[ωB97M-V//r²SCAN+rVV10] imidazole adsorbed on bare monoclinic WO3(001), coverage 0.92 per nm², intact: E_ads (negative for stable adsorption) = -1.69 eV
[r²SCAN+rVV10] SiMe4 adsorbed on Si(100)-(2×1), with one F on each dimer atom, coverage 0.85 per nm², intact (remark: not checked against measurements): E_ads (negative for stable adsorption) = -0.30 eV
[ωB97M-V//r²SCAN+rVV10] ZnCl2 on α-cristobalite SiO2(101) with 4.9 single silanols per nm², coverage 0.61 per nm², intact (remark: the same calculation in r2SCAN+rVV10 missed its lab check): E_ads (negative for stable adsorption) = -1.30 eV
[rev-vdW-DF2] SiHF3/C54-TiSi2(131) (Si/Ti-terminated, axis convention a < b < c) (remark: this method missed its lab check; some starts fell apart, so it may be short-lived): adsorption energy (negative values indicate binding) = -1.27 eV, ΔEf (vs. HF(g), SiH4(g), H2(g)) = -5.18 eV